TiSi [Pnma, No. 62], isolated 1.09 nm thick (010) slab, 6 monolayers
functional: PBEsol on rescaled r²SCAN geometries
density of states at the Fermi level: 0.592 states/(eV atom)